Calculated properties

We ran r2SCAN meta-GGA on ZnH4C4O4 in C2/c and found that its static k value is 3.9.

When O<sub>8</sub>SnTi<sub>3</sub> in P2 is calculated with r2SCAN meta-GGA, the refractive index for light polarized along the b axis is 2.315, the refractive index for light polarized at θ = 14° from z and φ = 0° from x is 2.470 and the refractive index for light polarized at θ = 76° from z and φ = 180° from x is 2.485.

We ran r2SCAN meta-GGA on Ba<sub>7</sub>O<sub>21</sub>Ta<sub>4</sub>Ti<sub>2</sub> in R-3m and found that its percent change in lattice parameter a per 1% change in volume is 0.29 and its Δc/c (%) per 1% ΔV/V is 0.41.

We ran r2SCAN meta-GGA on NdY3S6 in P21/m (at 600 K) and found that its lattice thermal conductivity along the a axis within a single 100 nm grain is 1.1 W/m-K, its grain-interior phonon thermal conductivity parallel to b at 100 nm grain size is 2.0 W/m-K and its single-grain lattice thermal conductivity κ<sub>l</sub> (c axis, 100 nm grain) is 1.3 W/m-K.

When LiYMo3O8 in P3m1 is calculated with HSE06 hybrid DFT, the optical permittivity ε<sub>opt</sub> is 5.11, the optical refractive index is 2.26, the birefringence Δn is 0.530, the optical reflectivity at photon energies below E<sub>g</sub> is 0.150 and the electronic polarizability α<sub>e</sub> is 22.1 Å³ per formula unit.

We ran r²SCAN + SOC on KSnAs in P63mc (remark: The undoped crystal's own electrons and holes change the coefficient by 10 μV/K or more up to 10¹⁸ per cm³ at 900 K, and the second set's often at heavier doping and lower temperature too. Those values hang on the gap, and on giving electrons and holes the same relaxation time. r2SCAN usually makes a gap too narrow. HSE06 gives these bands a gap of 0.87 eV) and found that its undoped electrical conductivity over relaxation time at 600 K is 0.0038 ×10¹⁸ per Ω m s and its undoped electrical conductivity over relaxation time at 900 K is 0.077 ×10¹⁸ per Ω m s.

We ran r2SCAN meta-GGA on Au<sub>2</sub>LaO<sub>4</sub> in C2/c and found that its RMS atomic displacement (La, a axis, 298 K) is 0.078 angstrom, its rms displacement u<sub>rms</sub> of La along [010] at T = 298 K is 0.074 angstrom, its square root of the c-axis mean-square displacement (MSD) of La at 298 K is 0.076 angstrom, its RMS atomic displacement (Au, a axis, 298 K) is 0.075 angstrom, its rms displacement u<sub>rms</sub> of Au along [010] at T = 298 K is 0.069 angstrom and its square root of the c-axis mean-square displacement (MSD) of Au at 298 K is 0.075 angstrom.

We ran r²SCAN + SOC on electrons in Sr2RuH6 in Fm-3m and found that its thermoelectric power at 600 K and a carrier density of 1e+18 cm⁻³ is -644 μV K⁻¹, its thermoelectric power at 600 K and a carrier density of 1e+19 cm⁻³ is -447 μV K⁻¹, its thermoelectric power at 600 K and a carrier density of 1e+20 cm⁻³ is -254 μV K⁻¹ and its thermoelectric power at 600 K and a carrier density of 1e+21 cm⁻³ is -95 μV K⁻¹.